Calculated properties

- β-Si3N4(0001):NH2,NH (6.0 and 6.0 nm⁻²) with 1.3 nm⁻² HF then added, recoil ejection of HF from the surface, 0 K, 1.50 nm² cell, one trajectory, 1.511 eV kick of HF as one unit along the outward surface normal, not covalently bound, F 0.94 Å beneath the topmost atom: r2SCAN molecular dynamics (remark: may be off, as the trajectory didn't conserve energy well) kinetic energy of the HF along the normal (at 139.16 fs) 0.36 eV, kinetic energy of the HF along the normal (at 165.68 fs) 0.33 eV